Computed values

Formula; Symmetry; Method; Remark; Net magnetic moment [μB per atom]
skutterudite IrP3; -; DFT (r2SCAN); -; 0.00
orthorhombic SiAs4Se8; C222; r2SCAN+rVV10; -; 0.00
tetragonal LiNdSb2; P4/nmm; DFT (r2SCAN); 4f moments left out; 0.00
tetragonal YIr3P; P4/nmm; DFT (r2SCAN); -; 0.00
tetragonal Ca3MgSe4; P4/mmm; DFT (r2SCAN); -; 0.00
tetragonal MgIn2SnSb4; I-42m; HSEsol; -; 0.00
monoclinic Na4Cu3FeO8; P2/m; r2SCAN+U; the magnetic order is undecided; 0.01
orthorhombic Ba2GeTe4; Ama2; hybrid DFT (HSE06); -; 0.00
CaAg2S2; P-3m1; r2SCAN+rVV10; -; 0.00
tetragonal MgBeSi2P4; I-4; r2SCAN+rVV10; -; 0.00
inverse perovskite Ti3InN; -; DFT (PBEsol); -; 0.00
tetragonal ZrTaN; P4/nmm; DFT (r2SCAN); -; 0.00